Calculated properties

With r²SCAN, we obtain for MgSO (No. 146) a computed band gap of 2.47 eV.
Calculations on Zr2CaSrO6 (No. 123) with GGA-PBE yield an energy of formation of -3.19 eV/atom.
With GGA-PBEsol, we obtain for NiCo2Si6 (No. 164) a lattice constant a of 3.773 Å, a lattice constant c of 9.192 Å, a density of 5.056 g/cm³ and a mean distance to the nearest neighbour of 2.283 Å.
Calculations on SnSi3O8 (C2) with r²SCAN (remark: doubtful: it includes the strain energy of another functional's geometry) yield an energy of formation of -2.65 eV/atom.
With GGA-PBE, we obtain for HfZn2GeO6 (No. 146) a computed band gap of 3.13 eV.
Calculations on Fe2RbCsF8 (No. 129) with r²SCAN yield a largest spin moment on one atom of 4.250 μB.
With r²SCAN, we obtain for SnSiO4 (P2) a computed smallest direct gap of 3.293 eV.
With GGA-PBEsol, we obtain for Hf2LuKO6 (No. 38) (pressurized to 15 GPa) a hole mass (harmonic mean over directions) of 1.527 m_e.